First-principles data

Within PBEsol on r²SCAN geometries, La solute in Ta2N (P-31m) (chemical potentials bounded by the elemental phases or spontaneous vacancy formation, competing compounds not considered) (remark: the same calculation in r2SCAN missed its lab check) is found to have an equilibrium activation energy for diffusion by the Ta vacancy mechanism, relative to its most stable site (Ta-rich limit) of 6.10 eV and an equilibrium activation energy Q for diffusion via Ta vacancies in the N-rich limit, measured from its lowest-energy site of 4.52 eV. Within PBEsol on r²SCAN geometries, Sc solute in TaN (P-62m) (chemical potentials bounded by the elemental phases or spontaneous vacancy formation, competing compounds not considered) (remark: the same calculation in r2SCAN missed its lab check; may not be converged with the cell's size; this route is in doubt) is found to have an equilibrium activation energy for diffusion by the Ta vacancy mechanism, relative to its most stable site (Ta-rich limit) of 7.25 eV and an equilibrium activation energy Q for diffusion via Ta vacancies in the N-rich limit, measured from its lowest-energy site of 4.56 eV.